{"formula": "In5SnBi2SbTe", "sg": "No. 1", "xc": "DFT-PBEsol", "formation energy [eV/atom]": -0.03}